First-principles data

## CoBe3O4 (No. 121)
DFT (PBE) results
Debye characteristic temperature from elastic data: 843.6 K

## BAl3As3Sb (Ima2)
SevenNet-0 (machine-learned potential) results
Debye characteristic temperature from elastic data: 311.8 K

## Nb3W (No. 123)
DFT (PBEsol) results
Debye characteristic temperature from elastic data: 246.6 K

## In2PAs (No. 115)
r2SCAN+D3(BJ) results
Debye characteristic temperature from elastic data: 276.3 K

## Al3Cu (No. 123)
PET-OMat-S (machine-learned potential) results
Debye characteristic temperature from elastic data: 360.9 K

## nickel cobalt sulfide (No. 12)
revPBE results
Debye characteristic temperature from elastic data: 407.3 K

## ZrHfGe2O8 (No. 21)
DFT (PBE) results
Debye characteristic temperature from elastic data: 444.3 K

## GeSi3O8 (P2/m)
DFT (PBE) results
Debye characteristic temperature from elastic data: 992.9 K